DFT results

formula  symmetry  case  measured  method  remark  result
Li2Mg3Mo5N10(0001)  R3m  -  -  the study of adsorption in HSE06 (starting from r2SCAN's structures)  on one of two sides that nearly tie  adsorption energy of H by HSE06 -1.70 eV; adsorption energy of Cl by HSE06 -0.02 eV; adsorption energy of H less that of Cl by HSE06 -1.69 eV
zircon-type ScAsO4  I41/amd  -  -  evGW0  -  calculated band gap 7.30 eV
Pt8Sn(2-1-11)  P-31m  -  -  DFT-r2SCAN  -  surface energy 1.47 J/m²
LaCu4Al(100)  Cmmm  -  -  DFT-r2SCAN  -  surface energy 1.40 J/m²
Ba2CaBeO4  P21/c  -  -  r2SCAN+rVV10  -  formation energy -2.95 eV per atom
RbPb2BiSe4  R-3m  -  -  r2SCAN+rVV10  -  density 6.94 g/cm³; energy above competing phases 7 meV/atom; cohesive energy 3.33 eV/atom
SrLuScGa2OS6  P312  -  -  DD-RSH-CAM with spin-orbit coupling  -  calculated band gap 3.45 eV
Ti3Cu2Ga  Fd-3m  N at an interstitial site  -  DFT-r2SCAN  in a cell of 24 atoms  binding energy of one added N atom 4.80 eV; volume that one added N atom takes up -0.3 Å³
Cs2PrTe2I  P-3m1  -  -  DFT-PBEsol  -  energy to lift an f electron into the empty bands, in the Hubbard-I limit 4.9 eV
Mo6N7(100)  Fm-3m  -  -  DFT-r2SCAN  -  surface energy 1.82 J/m²
Mo3OS3(10-11)  R-3  -  -  DFT-r2SCAN  on (10−11), nearest to Mo and O  barrier to splitting adsorbed H2O in r2SCAN 0.81 eV; transition-state energy for splitting H2O in r2SCAN -0.2 eV; energy of H2O's fragments side by side in r2SCAN -0.61 eV
Te2Se  P-3m1  -  -  rev-vdW-DF2  -  magnetic moment 0.00 μB per atom
CsBiTeS  P21/c  -  -  r2SCAN+rVV10  -  formation energy -0.80 eV per atom
rubidium dititanate  C2/m  -  -  DD-r2SCANH with spin-orbit coupling  -  excess of the least direct gap over the band gap by DD-r2SCANH 0.00 eV
BaAl4S7  Pmn21  -  -  DFT-r2SCAN  -  magnetic moment 0.00 μB per atom
calcium metavanadate  I4/mmm  -  CaV2O6 (C2/m): formation enthalpy = -2.6824 eV/atom (single crystal, 298 K)  r2SCAN+rVV10  -  formation energy -2.72 eV per atom
Yb5Te4S  R-3m  -  -  DFT-HSE06  -  calculated least direct gap 1.25 eV
CuAu2Hg2  Cmmm  -  -  DFT-r2SCAN  -  density 15.32 g/cm³; energy above competing phases 53 meV/atom; cohesive energy 2.29 eV/atom; states at Fermi level 0.29 per eV per atom
NiAs-type CoSb  P63/mmc  (10-10) surface, slab: large  -  DFT-r2SCAN  -  adsorption energy of H by r2SCAN -0.61 eV; adsorption energy of S by r2SCAN -1.18 eV; adsorption energy of H less that of S by r2SCAN 0.57 eV
Bi2GeTeO8  P2/c  -  -  DFT-r2SCAN  -  bulk modulus 118 GPa
MnNi6Ir  Fm-3m  -  -  DFT-r2SCAN  -  calculated band gap 0.00 eV
Cu8Sn  I4/mmm  -  -  DFT-r2SCAN  -  calculated band gap 0.00 eV
Ba2Si2Se  C2/c  -  -  DFT-r2SCAN  -  density 3.76 g/cm³; energy above competing phases 141 meV/atom; cohesive energy 4.28 eV/atom
barium bismuth titanate  Cmc21  -  -  r2SCAN+U  -  magnetic moment 0.00 μB per atom
Hf8Si8PS7  P4mm  -  -  DFT-r2SCAN  -  density 7.93 g/cm³; energy above competing phases 4 meV/atom; cohesive energy 5.90 eV/atom; states at Fermi level 0.16 per eV per atom
Dy3CdO2(BH4)2Br3F2  P3  -  -  DFT-HSE06  4f levels left out  calculated band gap 3.43 eV
K3AgMg4(AsO4)2(PO4)2·4H2O  P1  -  -  DFT-HSE06  -  formation energy -1.85 eV per atom
RbAgIn2O4  P-6m2  -  -  DFT-r2SCAN  -  formation energy -1.50 eV per atom
CsScO2  Pbca  -  -  DFT-r2SCAN  -  volume 20.6 Å³ per atom
TiGe2O6  Cc  -  -  DFT-r2SCAN  -  calculated least direct gap 4.89 eV
Y2TeO6  P42/mnm  -  -  DFT-r2SCAN  -  bulk modulus 166 GPa
NaLa2Th2Pa  P-3m1  -  -  DFT-r2SCAN  -  formation energy 0.09 eV per atom